DFT results

sodium magnesium chromium fluoride (NaMgCrF6) (P-31c) was studied in r²SCAN+U, where its heat of formation equals -3.33 eV per atom.
KAgUSe3 (Cmcm) was studied in r²SCAN+rVV10 shifted to the HSE06 gap, where its refractive index extrapolated to infinite wavelength equals 2.43, its high-frequency dielectric constant equals 5.91, its n(589 nm) equals 2.68, its long-wavelength Δn equals 0.269, its birefringence (λ = 589 nm) equals 0.455 and its lowest photon energy with direct absorption coefficient α_dir ≥ 1 μm⁻¹ equals 2.22 eV.
Within DFT-r2SCAN, strontium iridium arsenide (SrIrAs2) (R-3m) is found to have an Ir 5d orbital occupancy per atom of 8.1, an occupied Ir 5d band center relative to the Fermi level of -2.83 eV, an As 4s orbital occupancy per atom of 1.7, an occupied As 4s band center relative to the Fermi level of -11.30 eV, an As 4p orbital occupancy per atom of 3.8 and an occupied As 4p band center relative to the Fermi level of -3.47 eV.
calcium cobalt osmium oxide (CaCoOsO6) (P312) was studied in DFT-HSE06, where its computed minimum vertical gap between the valence and conduction bands equals 1.50 eV.
Within DFT-r2SCAN, scandium cobalt indium silicide (Sc2Co5InSi2) (P4/mbm) is found to have a density of electronic states at εF of 0.37 per eV per atom.
Within DFT-r2SCAN, palladium arsenide (Pd5As) (C2/m) is found to have a heat of formation of -0.27 eV per atom.
Within r²SCAN+rVV10 shifted to the HSE06 gap, cesium thallium thorium chloride (CsTlThCl6) (P-31c) is found to have a lowest photon energy with direct absorption coefficient α_dir ≥ 1 μm⁻¹ of 4.98 eV, a computed excess of the optical onset over the energy gap of 0.06 eV, a lowest photon energy with direct absorption coefficient α_dir ≥ 10 μm⁻¹ of 5.78 eV, a coefficient of direct absorption for 589 nm light of 0.00 per μm and a photovoltaic efficiency limit of a 0.5 μm film from direct optical transitions of 0.0 %.
Within DFT-r2SCAN, sodium lithium uranium selenide (NaLi3U2Se6) (C2/m) is found to have a ρλ along the worst axis of 716 ×10⁻¹⁶ Ω m² and a spin polarization of the current of 100 %.
Within r²SCAN+rVV10, strontium yttrium scandium selenide (Sr3Y3ScSe8) (R-3m) (remark: metallic, and in good metals electrons carry most of the heat) is found to have a B/G of 1.61, a vl of 4.66 km/s, a transverse acoustic velocity of 2.71 km/s, a vm of 3.01 km/s, a ΘD of 297 K and a minimum lattice contribution to the thermal conductivity of 0.62 W m-1 K-1.
Within DFT-r2SCAN, RbScHBP2O9 (P-1) is found to have an EFG tensor eigenvalue Vzz for Rb of 2.56 ×10²¹ V/m², an asymmetry parameter of the electric field gradient at Rb of 0.60, a size of the Rb NMR quadrupolar coupling CQ of 8.28 MHz, a position of the highest-frequency peak in the rubidium NQR spectrum of 4.38 MHz, an EFG tensor eigenvalue Vzz for Sc of 1.56 ×10²¹ V/m² and an asymmetry parameter of the electric field gradient at Sc of 0.47.
BiLi2SbSe4 (P2/m) was studied in DFT-r2SCAN, where its ΔE_hull equals 11 meV atom⁻¹, its E_coh equals 3.02 eV per atom, its ρ_calc equals 5.76 g/cm^3 and its SOC-corrected formation energy equals -0.716 eV per atom.
Within r²SCAN+U, Mn3Cr2NbP6O24 (P1) is found to have a heat of formation of -2.40 eV per atom.
intermetallic La3NiSn3 (C2/m) was studied in DFT-r2SCAN, where its intraband plasma frequency equals 1.59 eV, its Fermi-surface rms average of vF equals 2.06 ×10⁵ m/s, its ρλ equals 46.6 ×10⁻¹⁶ Ω m², its lowest free-carrier plasma energy equals 1.48 eV, its ωp,max equals 1.69 eV and its ρλ product along the best axis equals 45.8 ×10⁻¹⁶ Ω m².
Within DFT-r2SCAN, titanium iridium germanide (TiIrGe) (Pnma) is found to have an interband ε2 averaged over 800–2500 nm of 25.
Within r²SCAN+U, La5Ti5O17 (Pnnm) is found to have a density of electronic states at εF of 0.066 per eV per atom.
Mg2PdAu4Zn (P4/mmm) was studied in DFT-r2SCAN, where its density of states at the Fermi level with spin-orbit coupling equals 0.32 per eV per atom.
yttrium manganese germanide (YMn6Ge6) (P6/mmm) was studied in DFT-r2SCAN, where its partial DOS of Y 4d states at EF per eV and Y atom equals 0.25, its partial DOS of Mn 3d states at EF per eV and Mn atom equals 0.38, its partial DOS of Ge 4s states at EF per eV and Ge atom equals 0.008 and its partial DOS of Ge 4p states at EF per eV and Ge atom equals 0.099.
Within DFT-r2SCAN, yttrium silver germanide (Y3Ag2Ge4) (C2/m) is found to have a first-neighbor distance r(Ge–Ge) of 2.48 angstrom, a nearest-neighbour bond length d(Ag–Ge) of 2.49 angstrom and a nearest-neighbour bond length d(Y–Ge) of 2.97 angstrom.
Within r²SCAN shifted to the HSE06 gap, barium strontium bismuth oxide (BaSr3Bi4O12) (P1) is found to have a computed excess of the optical onset over the energy gap of 0.90 eV, a lowest photon energy with direct absorption coefficient α_dir ≥ 10 μm⁻¹ of 2.02 eV, a coefficient of direct absorption for 589 nm light of 38 per μm and a photovoltaic efficiency limit of a 0.5 μm film from direct optical transitions of 10.5 %.
Within DFT-r2SCAN, intermetallic Pd3Cu (Imm2) is found to have a reflectance at a wavelength of 450 nm of 60 %, a reflectance at a wavelength of 550 nm of 65 %, a reflectance at a wavelength of 633 nm of 64 % and a reflectance at a wavelength of 650 nm of 64 %.
Within DFT-r2SCAN, intermetallic YSc2Al2 (Cmcm) is found to have an unscreened Drude plasma energy of 2.75 eV, a lowest bare plasma energy over all polarisations of 1.93 eV, a lowest plasmon energy ħω_pl of 13.58 eV, a plasmonic figure of merit −ε′/ε″ at 633 nm of 0.01, an αs (opaque sample) of 43 % and a luminous transmittance T_lum for a 10 nm thin film of 20 %.
intermetallic La3Bi (Pm-3m) was studied in r²SCAN+rVV10, where its EFG tensor eigenvalue Vzz for La equals 8.52 ×10²¹ V/m², its asymmetry parameter of the electric field gradient at La equals 0.00, its size of the La NMR quadrupolar coupling CQ equals 42.4 MHz, its position of the highest-frequency peak in the lanthanum NQR spectrum equals 9.09 MHz and its EFG tensor eigenvalue Vzz for Bi equals 0.00 ×10²¹ V/m².
Within DFT-r2SCAN, Pd6Sn2Te (P-62m) is found to have a real part of the relative permittivity at 633 nm of -5.8 and an imaginary permittivity ε″ at 633 nm of 15.
Within DFT-r2SCAN, intermetallic Ir3Zn2Ga2 (R-3m) is found to have a V/N of 15.0 Å³ per atom.
Within DFT-r2SCAN, yttrium titanium phosphide (YTiP) (P4/nmm) is found to have a heat of formation of -1.23 eV per atom.
Within DFT-r2SCAN, manganese silicide (Mn5Si) (Amm2) is found to have a magnetization of 0.31 T and an electron spin polarisation at εF of -8 %.
K2Np2O7 (Imma) was studied in DFT-HSE06, where its computed minimum vertical gap between the valence and conduction bands equals 3.50 eV.
Within DFT-r2SCAN, intermetallic Sr6Rh2Pd (P-31m) is found to have a bandwidth of hyperbolic dispersion of 0.00 eV and an interband ε2 averaged over 800–2500 nm of 24.
Within DFT-r2SCAN, strontium iridium tin germanide (Sr2Ir4Sn3Ge) (P-4m2) is found to have an unscreened Drude plasma energy of 3.66 eV, a lowest bare plasma energy over all polarisations of 1.91 eV, a lowest plasmon energy ħω_pl of 12.86 eV, a plasmonic figure of merit −ε′/ε″ at 633 nm of 0.32, an αs (opaque sample) of 40 % and a luminous transmittance T_lum for a 10 nm thin film of 31 %.
Within DFT-r2SCAN, Pt2SrSbAs (P4/nmm) is found to have an average atomic basin volume of strontium from Bader analysis of 18.5 Å3, an average atomic basin volume of platinum from Bader analysis of 24.1 Å3, an average atomic basin volume of antimony from Bader analysis of 22.8 Å3 and an average atomic basin volume of arsenic from Bader analysis of 19.1 Å3.
Within DFT-r2SCAN, intermetallic Pd2PtAl (Fmmm) is found to have a V/N of 14.6 Å³ per atom.
intermetallic ZrTaAl2 (Pnma) was studied in DFT-r2SCAN, where its rigidity modulus equals 73.4 GPa, its Young's modulus E equals 185 GPa, its Poisson ratio (ν) equals 0.26, its ρ_calc equals 7.41 g/cm^3, its bulk modulus of elasticity equals 128 GPa and its A^U equals 0.83.